Computed values

crystal	space group	system	theory	remark	result
Ruddlesden-Popper Sr2TiO4	I4/mmm	Gd substituting for Ti, 1 in 5	r2SCAN	-	total spin moment m_s of the cell 6 μB; largest atomic spin magnetic moment 6.535 μB
SnPtS2Te2	P3m1	Br substituting for S (site 1 of 2), 1 in 8	r2SCAN+D3(BJ)	-	near-Fermi-level density of states (DOS, window half-width ≈ 0.4 eV) 0.338 states/eV per atom
EuRu2Si2	I4/mmm	-	HSE06	-	near-Fermi-level density of states (DOS, window half-width ≈ 0.4 eV) 0.341 states/eV per atom; spin polarization around the Fermi energy 40.77 %; largest atomic spin magnetic moment 6.934 μB
In3Ga4As7	R3	neutral As vacancy (site 2 of 3), 28-atom cell	LDA	-	calculated largest gap near E_F 0.503 eV; calculated HOMO-LUMO gap 0.000 eV
Ba3NiO4	R-3c	K at the Ba position, substitution level 1/12	RS-DDH	doubtful	calculated largest gap near E_F 1.761 eV
(100) BaGa4 surface	I4/mmm	13.6 Å slab	r2SCAN	-	surface energy γ 0.75 J/m^2
Fe2Pt2Ni3	I4/mmm	Zn at the Pt position, substitution level 1/10	PBEsol+DMFT	-	largest long-lived d-shell local moment in the paramagnetic state 2.336 μB; largest instantaneous d-electron local moment 2.678 μB
Mg2Cd3S3Te2	R3m	(11-20) surface, 6.4 Å film	HSE06	-	calculated minimum direct energy gap 2.596 eV
(101) MgHf4Zn surface	P4/mmm	12.2 Å slab	vdW-DF-cx	-	near-Fermi-level density of states (DOS, window half-width ≈ 0.2 eV) 0.884 states/eV per atom
In2Ga4Te5Se	-	As at the Te position (site 3 of 5) in a sheet, substitution level 1/15	LDA	doubtful	total spin moment m_s of the cell 0.109 μB; largest atomic spin magnetic moment 0.017 μB
Zr4PtGa	I422	-	rev-vdW-DF2	-	near-Fermi-level density of states (DOS, window half-width ≈ 0.2 eV) 1.071 states/eV per atom
YPd7	Fm-3m	neutral Y vacancy, 32-atom cell	HSE12s	doubtful	near-Fermi-level density of states (DOS, window half-width ≈ 0.4 eV) 0.766 states/eV per atom
MoIr3Co2	P-1	-	r2SCAN	doubtful	G_H 152.9 GPa; polycrystalline Young's modulus (Hill) 389.6 GPa; polycrystalline Poisson's ratio ν (Hill average) 0.274; aggregate compressional wave velocity V_P 5.493 km s⁻¹; transverse acoustic velocity v_T in polycrystalline form 3.064 km s⁻¹; θ_D from the mean sound velocity 427.2 K
copper monoxide	P4_2/mmc	-	r2SCAN	-	near-Fermi-level density of states (DOS, window half-width ≈ 0.4 eV) 0.567 states/eV per atom
BaPdGe2	R-3m	-	HSE06	doubtful: it includes the strain energy of another functional's geometry	formation energy -0.71 eV/atom
LaMn2SiN	Cmcm	Bi substituting for Mn, 1 in 12	MACE-MPA-0 (machine-learned potential)	not the ground state	energy of substitution 2.59 eV
molybdenum monophosphide	P3m1	Au at the Mo position, substitution level 1/18	PBEsol	doubtful	energy of substitution 3.58 eV
(11-20) calcium ruthenium trioxide surface	R-3c	11.0 Å slab	r2SCAN	doubtful	surface energy γ 1.35 J/m^2
LaPd2Al4Si	P4/nmm	Sn at the Si position, substitution level 1/4	WC	-	near-Fermi-level density of states (DOS, window half-width ≈ 0.4 eV) 0.363 states/eV per atom
MoRu5Co	P3m1	-	r2SCAN	doubtful	compression modulus 293 GPa
Hg2Zn3Se4Te	R3m	(010) surface, 6.3 Å film	r2SCAN	-	surface energy γ 0.28 J/m^2
Mg3Cd2ZnSe6	P3m1	neutral Cd vacancy (site 1 of 2), 48-site supercell	r2SCAN	-	average outward displacement of the defect's nearest neighbors -0.194 Å; maximum host-atom displacement 0.270 Å
PtNi2Si3	R3m	Al at the Si position (site 1 of 3), substitution level 1/12	r2SCAN	-	near-Fermi-level density of states (DOS, window half-width ≈ 0.4 eV) 0.381 states/eV per atom
TaIr	I4_1/amd	-	PET-OMat-S (machine-learned potential)	-	C44 109.7 GPa; polycrystalline Poisson's ratio ν (Hill average) 0.344; aggregate compressional wave velocity V_P 4.520 km s⁻¹; transverse acoustic velocity v_T in polycrystalline form 2.203 km s⁻¹; θ_D from the mean sound velocity 291.1 K